Computed values

When LiOsP (P4/nmm) is calculated with r²SCAN, the E_f is -0.6 eV atom⁻¹. When Na2Ca2N (P-3m1) is calculated with optB86b-vdW, the E_f is -0.5 eV atom⁻¹. We ran r2SCAN+rVV10 on ThCr2Si2-type BaZn₂P₂ and found that its E_f is -0.8 eV atom⁻¹. We ran r²SCAN on tetragonal scheelite BiVO4 (I41/a) and found that its E_f is -2.1 eV atom⁻¹. When Ca3Pd2H7 (I4/mmm) is calculated with GGA-PBEsol, the E_f is -0.6 eV atom⁻¹. We ran r²SCAN on Li₂AuN₃ (R3̄m) and found that its E_f is -0.3 eV atom⁻¹. We ran r²SCAN on MgAl₂Si₂ (P3̄m1) and found that its E_f is 0.0 eV atom⁻¹. When ordered LaGa₀.₅Al₀.₅O₃ (R3̄) is calculated with r²SCAN, the E_f is -3.3 eV atom⁻¹. We ran r2SCAN+rVV10 on BaGe₂Te₂F₂ (R3m) and found that its E_f is -1.7 eV atom⁻¹. We ran r²SCAN on YbPb₂ (Cmmm) and found that its E_f is -0.5 eV atom⁻¹. When Hg₂I₂ClF (Cm) is calculated with HSE06+D3, the E_f is -0.7 eV atom⁻¹. When Li₂ZnGeO₄ (lithium zinc orthogermanate) (Pc) is calculated with r²SCAN, the E_f is -2.0 eV atom⁻¹.